Calculated properties

(111) surface of silicon with one F atop every top-layer Si atom, etch step (*Si)3Si• + FNO(g) → (*Si)3SiF + NO(g) (the dangling bond taking F from FNO), 1.15 nm² supercell | r2SCAN+rVV10 | ZPE correction to the reaction energy (separated reactants → separated products): 0.00 eV
otherwise H-covered Si(001) with a (2×1) reconstruction, reaction SiHCl(g) → SiHCl* (addition to dangling bonds; the Si atom bridges the two sites) at the two atoms of one dimer (bare Ge and bare Ge), 2.36 nm² supercell | r2SCAN+rVV10 (remark: other bonds change too) | ΔZPE of reaction (separated reactants → product): 0.07 eV